* AgAlP2Se6 (C2): r2SCAN+rVV10 rms displacement at 298 K (Ag, a) 0.163 Å, rms displacement at 298 K (Ag, b) 0.159 Å, rms displacement at 298 K (Ag, c) 0.228 Å, rms displacement at 298 K (Al, a) 0.101 Å, rms displacement at 298 K (Al, b) 0.102 Å, rms displacement at 298 K (Al, c) 0.125 Å
* MgRhF6 (P312): r2SCAN rms displacement at 298 K (Mg, c) 0.082 Å, rms displacement at 298 K (Mg, perpendicular to c) 0.090 Å, rms displacement at 298 K (Rh, c) 0.071 Å, rms displacement at 298 K (Rh, perpendicular to c) 0.076 Å, rms displacement at 298 K (F, c) 0.108 Å, rms displacement at 298 K (F, perpendicular to c) 0.104 Å
* monoclinic MgWO4: r2SCAN rms displacement at 298 K (W, c) 0.052 Å
* LuAgSe2 (P212121): r2SCAN rms displacement at 298 K (Ag, a) 0.223 Å, rms displacement at 298 K (Ag, b) 0.131 Å, rms displacement at 298 K (Ag, c) 0.143 Å, rms displacement at 298 K (Lu, a) 0.093 Å, rms displacement at 298 K (Lu, b) 0.103 Å, rms displacement at 298 K (Lu, c) 0.097 Å
* La(SeO4)F (C2/m): r2SCAN rms displacement at 298 K (La, a) 0.093 Å, rms displacement at 298 K (La, b) 0.097 Å, rms displacement at 298 K (La, c) 0.089 Å, rms displacement at 298 K (Se, a) 0.093 Å, rms displacement at 298 K (Se, b) 0.106 Å, rms displacement at 298 K (Se, c) 0.083 Å
* NaScP2S6 (Fdd2): r2SCAN rms displacement at 298 K (Na, a) 0.185 Å, rms displacement at 298 K (Na, b) 0.192 Å, rms displacement at 298 K (Na, c) 0.165 Å, rms displacement at 298 K (Sc, a) 0.144 Å, rms displacement at 298 K (Sc, b) 0.124 Å, rms displacement at 298 K (Sc, c) 0.107 Å
* Al2CrS4 (I-4): r2SCAN rms displacement at 298 K (Al, c) 0.106 Å, rms displacement at 298 K (Al, perpendicular to c) 0.101 Å, rms displacement at 298 K (Cr, c) 0.174 Å, rms displacement at 298 K (Cr, perpendicular to c) 0.098 Å, rms displacement at 298 K (S, c) 0.119 Å, rms displacement at 298 K (S, perpendicular to c) 0.105 Å
* Cu3POSe3 (Cm): r2SCAN rms displacement at 298 K (Cu, a) 0.141 Å, rms displacement at 298 K (Cu, b) 0.155 Å, rms displacement at 298 K (Cu, c) 0.136 Å, rms displacement at 298 K (P, a) 0.094 Å, rms displacement at 298 K (P, b) 0.088 Å, rms displacement at 298 K (P, c) 0.085 Å
* NdP3O9 (C2221): r2SCAN rms displacement at 298 K (O, a) 0.125 Å, rms displacement at 298 K (O, b) 0.121 Å, rms displacement at 298 K (O, c) 0.126 Å
* InSbS (Cm): r2SCAN+rVV10 rms displacement at 298 K (In, a) 0.122 Å, rms displacement at 298 K (In, b) 0.110 Å, rms displacement at 298 K (In, c) 0.132 Å, rms displacement at 298 K (Sb, a) 0.115 Å, rms displacement at 298 K (Sb, b) 0.109 Å, rms displacement at 298 K (Sb, c) 0.117 Å
* Cu2MgSiSeS3 (Cm): r2SCAN rms displacement at 298 K (S, a) 0.095 Å, rms displacement at 298 K (S, b) 0.094 Å, rms displacement at 298 K (S, c) 0.091 Å
* ZnAl4S7 (Pmn21): r2SCAN+rVV10 rms displacement at 298 K (S, a) 0.109 Å, rms displacement at 298 K (S, b) 0.122 Å, rms displacement at 298 K (S, c) 0.109 Å